{"formula": "TmCoSi3", "sg": "Cmmm, orthorhombic", "xc": "DFT-r2SCAN", "bulk modulus B0 [GPa]": 135}
{"formula": "Sc7Ag2Te2", "sg": "Imm2, orthorhombic", "xc": "r2SCAN+rVV10", "bulk modulus B0 [GPa]": 75}
{"formula": "MgHg2Te3", "sg": "Cc, monoclinic", "xc": "DFT-r2SCAN", "bulk modulus B0 [GPa]": 39}
{"formula": "LaRh2B2", "sg": "Fddd", "xc": "DFT-r2SCAN", "bulk modulus B0 [GPa]": 171}
{"formula": "La2Pd2Ga", "sg": "P4/mbm, tetragonal", "xc": "DFT-r2SCAN", "bulk modulus B0 [GPa]": 74}
{"formula": "Mg3CrV16O36", "sg": "P1, triclinic", "xc": "r2SCAN+U", "bulk modulus B0 [GPa]": 73}
{"formula": "MgCu2Ga3", "sg": "Immm", "xc": "DFT-r2SCAN", "bulk modulus B0 [GPa]": 89}
{"formula": "Ti6O2N", "sg": "P-31m, trigonal", "xc": "DFT-r2SCAN", "bulk modulus B0 [GPa]": 204}
{"formula": "Zn3In2Te6", "sg": "C2", "xc": "r2SCAN+rVV10", "bulk modulus B0 [GPa]": 37}
{"formula": "Y2AgSe", "sg": "P63/mmc, hexagonal", "xc": "DFT-r2SCAN", "bulk modulus B0 [GPa]": 68}
{"formula": "Ag2HgSI2", "sg": "Cmc21, orthorhombic", "xc": "r2SCAN+rVV10", "bulk modulus B0 [GPa]": 30}
{"formula": "TiAl3-type TaGa3", "xc": "DFT (LDA)", "bulk modulus B0 [GPa]": 152}